Computed values

| Crystal | Symmetry | System | measured | Theory | Calculated band gap E$_{g}$ [eV] |
|---|---|---|---|---|---|
| zinc-blende GaN | F-43m | (110) surface, 7.9 Å film | bulk GaN (cubic, F-43m): band gap 3.3 eV | DFT-PBEsol | 1.54 |
| hafnia (HfO$_{2}$) | - | (100)-oriented slab, approx. thickness 9 Å, Sn instead of the outermost Hf | - | revTPSS | 0.63 |